Crystal & Case & Theory & Remark & Result \\
\hline
surface reaction MoO₂Br₂_ads → MoOBr₂_ads + O_ads on Mo(110) with 5.3 × 10¹⁴ cm⁻² of preadsorbed Br & 1.12 nm² cell & optB88-vdW//rev-vdW-DF2 & the same calculation in rev-vdW-DF2 missed its lab check on clean surfaces' barriers; the saddle has no imaginary mode on a rigid slab; the layer rearranges into a higher form than its reference, and a lower one may exist & transition-state energy referenced to the vapor-phase reactant -3.42 eV; ΔE_TS relative to the clean surface (gas-phase reference for both) 1.61 eV \\
transfer of one hydrogen atom from CH₃OH* to the surface, leaving CH₂OH*, on Ru(0001) initially covered with 1.3 EtCp groups/nm² & 1.59 nm² cell & rev-vdW-DF2 & this method missed its lab check on clean surfaces' barriers; any barrier to entering the layer is left out & transition-state energy referenced to the vapor-phase reactant 0.09 eV \\
the reaction O2* → 2 O* on Rh(111) precovered with 4.0 Cl per nm² & 1.01 nm² cell & rev-vdW-DF2 & this method missed its lab check on clean surfaces' barriers; any barrier to entering the layer is left out & transition-state energy referenced to the vapor-phase reactant -1.36 eV \\
AlHCl₂* → AlHCl* + Cl* on Ir(111) & - & RPBE//rev-vdW-DF2 & - & transition-state energy referenced to the vapor-phase reactant -1.77 eV \\